First-principles data

Task: estimate the r²SCAN+rVV10 result for the rubidium sodium indium bromide Rb$_2$NaInBr$_6$ in I4/m, #87.
Answer: mean Bader basin volume (Rb) 30.2 Å³, mean Bader basin volume (Na) 9.1 Å³, mean Bader basin volume (In) 14.9 Å³ and mean Bader basin volume (Br) 39.9 Å³

Task: estimate the r²SCAN+U result for TiP3O9 in Cc.
Answer: magnetisation 0.070 T

Task: estimate the r²SCAN+U result for the lithium nickel platinum oxide Li$_2$Ni$_2$PtO$_6$ in C2/m, #12.
Answer: electrons per atom (filled shells, Ni 3d) 8.1, band centre from the valence band top (filled shells, Ni 3d) -3.76 eV, electrons per atom (filled shells, Pt 5d) 7.6, band centre from the valence band top (filled shells, Pt 5d) -3.96 eV, electrons per atom (filled shells, O 2p) 5.0 and band centre from the valence band top (filled shells, O 2p) -3.77 eV

Task: estimate the r²SCAN+U result for the sodium strontium vanadium fluoride NaSrVF$_6$ in P312, #149.
Answer: field gradient Vzz (Na) 0.63 ×10²¹ V/m², field gradient's asymmetry (Na) 0.00, quadrupole coupling size (Na) 1.59 MHz, highest NQR line (Na) 0.797 MHz, field gradient Vzz (Sr) -1.17 ×10²¹ V/m² and field gradient's asymmetry (Sr) 0.00

Q: What does DFT (r2SCAN) give for IrCuSn$_4$ intermetallic in I4/mcm, #140?
A: The states at the Fermi level per eV per atom of its element (Ir 5d) is 0.32, the states at the Fermi level per eV per atom of its element (Cu 3d) is 0.029, the states at the Fermi level per eV per atom of its element (Sn 5s) is 0.077 and the states at the Fermi level per eV per atom of its element (Sn 5p) is 0.12.

Q: What does r²SCAN+rVV10 give for the cesium chromium sulfide Cs$_3$CrS$_3$ in Cmce, #64?
A: The energy above hull is 0.0 meV/atom, the cohesive energy is 3.44 eV/atom and the density is 3.85 g/cm³.

Q: What does r²SCAN+rVV10 give for AcH$_2$At in P-3m1, #164?
A: The distance to the next valence band is 0.00 eV.

Q: What does hybrid DFT (HSE06) give for AlAgSeS in I2$_1$2$_1$2$_1$, #24?
A: The calculated band gap is 2.67 eV.

Q: What does DFT (r2SCAN) give for TiCo$_2$Ir intermetallic in P4/mmm, #123?
A: The sizes of spin moments (with spin-orbit coupling, Ti) is 0.44 μB, the sizes of spin moments (with spin-orbit coupling, Co) is 1.66 μB, the sizes of spin moments (with spin-orbit coupling, Ir) is 0.24 μB and the net spin moment (with spin-orbit coupling) is 2.78 μB per formula unit.

Task: estimate the DFT (r2SCAN) result for TaRuAu intermetallic in I4mm, #107.
Answer: interband ε2 (0.5 eV) 12, interband ε2 (0.75 eV) 26, interband ε2 (1 eV) 32, interband ε2 (1.25 eV) 25, interband ε2 (1.5 eV) 20 and interband ε2 (2 eV) 24

Task: estimate the DFT (r2SCAN) result for Ba$_3$Ag$_2$Ga$_2$ intermetallic in C2/m, #12.
Answer: mean Bader basin volume (Ba) 32.2 Å³, mean Bader basin volume (Ag) 38.9 Å³ and mean Bader basin volume (Ga) 29.5 Å³

Task: estimate the DFT (r2SCAN) result for LaAu5Ge2 in Immm.
Answer: absorption of a small sphere in water (400 to 700 nm) 17 μm²/μm³ and absorption of a small sphere in water (700 to 1350 nm) 5.9 μm²/μm³

Q: What does DFT (r2SCAN) give for Sc3MnCu2 in P4/mmm?
A: The nearest neighbours (Sc–Cu) is 2.78 Å and the nearest neighbours (Sc–Mn) is 2.94 Å.

Q: What does DFT (r2SCAN) give for the zinc rhodium selenide ZnRh$_2$Se$_4$ in Fd-3m, #227?
A: The bulk modulus is 95 GPa.

Q: What does DFT (r2SCAN) give for Au$_{12}$Zn$_3$Al intermetallic in P4/mmm, #123?
A: The mean Bader charge (Au) is -0.31 e, the mean Bader charge (Zn) is 0.69 e and the mean Bader charge (Al) is 1.68 e.

Task: estimate the r²SCAN+rVV10 result for HgC$_{10}$N$_2$H$_8$Br$_2$ in Cmmm, #65.
Answer: gap slope with pressure -166 meV/GPa, calculated gap slope with log volume 2.80 eV, calculated least direct gap slope with log volume 1.16 eV and hydrostatic bulk modulus 16.8 GPa